DFT results

Crystal; Space group; measured; Functional; Compression modulus [GPa]
In3O4; Fd-3m, No. 227; -; DFT-r2SCAN; 142
Cr2Ti3Si3; Cmcm, No. 63; -; DFT-r2SCAN; 132
Ga2Hg2Nb6C3; P-3m1, No. 164; -; r2SCAN+rVV10; 167
GeSbTe2I; P321, No. 150; -; r2SCAN+rVV10; 24
PtNiSiP2Se; Pca21, No. 29; -; r2SCAN+rVV10; 155
Nb6Ta3CuBa6K2O30; P2/m, No. 10; -; DFT-r2SCAN; 86
P2O3; P21, No. 4; -; r2SCAN+rVV10; 29
Zr2PdTe4; C2/m, No. 12; -; DFT-r2SCAN; 57
ScAgCs2Cl6; Fm-3m, No. 225; -; r2SCAN+rVV10; 34
rhombohedral BN; -; bulk modulus = 33.4 GPa (rhombohedral, energy-dispersive XRD); r2SCAN+rVV10; 146
Zr2Rb3I7; C2/c, No. 15; -; DFT-PBEsol; 13
Na2IrO6H6; P-1, No. 2; -; r2SCAN+rVV10; 39